Computed values

Within DFT (r2SCAN), interstitial H in amorphous InGaZnO4 of low density (5.53 g/cm³) (charge -1, as a hydroxyl whose O is bonded to Ga at 1.94 Å, In at 2.22 Å, In at 2.53 Å, with the next O 1.74 Å from H) (remark: a learned potential made the glass; this method's wavenumbers just missed their lab check) is found to have a harmonic O–H bond-stretching wavenumber of 3078 cm-1, a length of the O–H bond of 0.999 Å and a QTAIM charge of H of 0.63 e.